Simulation summary

When a molybdenum-on-silicon substitution in beta-silicon carbide (3C polytype, charge 0, spin 1, about Td symmetry, nucleus: C with 4 Si at 1.88 to 1.89 Å, 4.78 Å from the atom with the most spin, mean of 12 alike) is calculated with r2SCAN on HSE06 geometries, the net unpaired spin inside the atomic Voronoi polyhedron is 0.004 electrons. When a tin–fluorine defect pair (Sn_Hf–F_O) in monoclinic hafnium oxide (charge 0, spin 1/2, on the O site with 3 Hf at a mean 2.08 Å, about C1 symmetry, nucleus: Hf with 7 O at 2.01 to 2.29 Å, 3.84 Å from the atom with the most spin) is calculated with r2SCAN on HSE06 geometries (remark: this charge is never the stable one), the net unpaired spin inside the atomic Voronoi polyhedron is 0.006 electrons.